Calculated properties

aqueous-phase [Hg(C2O4)(H2O)3], distorted square pyramidal, singlet, ligand bound by 2 carboxyl O; ligand, in any protonation state: oxalate by ωB97M-V/SMD//B3LYP-D4 with no outer waters → HOMO eigenvalue -9.603 eV, LUMO level (possibly a diffuse orbital) -0.222 eV, continuum solvation free energy ΔG_solv -320.5 kJ/mol, dipole moment μ 28.09 D